Calculated properties

r2SCAN-D4/SMD//B3LYP-D4 run on aqueous reaction H3PO4 + Y(OH)2(OYF2(H2O))(H2O) → YF2(OP(O)(OH)2)(H2O) + Y(OH)3(H2O), undissociated solutes at 1 mol L⁻¹ in pure water, no explicit solvent molecules (remark: checked against only a few measurements) finished: reaction Gibbs energy ΔrG at 25 °C = -20.8 kJ/mol